B1 HgTe, started as R-3m
functional: PET-OMat-S (machine-learned potential)
θD from the mean sound velocity: 153.8 K
lab value: HgTe (sphalerite, F-43m): Debye temperature = 141 K